| formula | space group | system | method | result |
|---|---|---|---|---|
| KScTl2I6 | R3 | Te substituting for I (Te(I)) (site 1 of 2), 1-in-18 replacement | r²SCAN | energy of substitution 2.00 eV |
| Hf2C | P-3m1 | - | HSE | volume per atom 16.6 Å3/atom |
| SrO3 | Aea2 | - | HSE | hole eff. mass (directional harmonic avg.) 2.089 m0 |
| NdCo2P2 | I4/mmm | - | PBEsol+DMFT | largest local d moment surviving at long times in the paramagnet 0.375 μ_B; maximum instantaneous local moment of a d shell 1.393 μ_B; quasiparticle mass enhancement 1.696 |